crystal & space group & case & functional & remark & result \\
\hline
hexagonal PbKP & P6₃mc, hexagonal & - & SCAN & - & calculated width of the largest electronic gap close to EF 0.593 eV; calculated energy of the lowest unoccupied state relative to the highest occupied state 0.593 eV \\
rhombohedral RuLaBa₂O₆ & R3̄, rhombohedral & neutral Ba vacancy, 30-atom cell, from the pure elements & GGA-PBEsol & not the ground state & formation enthalpy 6.6 eV \\
monoclinic Hf₈C₂N₃ & C2/m, monoclinic & neutral C vacancy, 26-atom cell & r2SCAN meta-GGA & - & near-Fermi-level density of states (DOS, window half-width ≈ 0.4 eV) 0.443 states/eV per atom \\
tetragonal Bi₂Sc₂K₂Se & I4/mmm, tetragonal & - & r2SCAN meta-GGA & - & near-Fermi-level density of states (DOS, window half-width ≈ 0.4 eV) 0.247 states/eV per atom \\
La3B4 & Immm & - & HSE06 hybrid DFT & doubtful: it includes the strain energy of another functional's geometry & formation energy -0.3 eV/atom \\
tetragonal InPd₂Np₂ & P4/mbm, tetragonal & - & DFT-LDA & not the ground state & average volume per atom 21 Å^3/atom \\
tetragonal TiLaNaO₄ & P4/nmm, tetragonal & (100) facet, 9.4 Å film & GGA-PBEsol & - & valence band maximum below the vacuum level 4.8 eV \\
Zn3Ga5 & R-3m & Ag substituting for Zn, 1 in 12 & DFT-LDA & doubtful & near-Fermi-level density of states (DOS, window half-width ≈ 0.4 eV) 0.370 states/eV per atom \\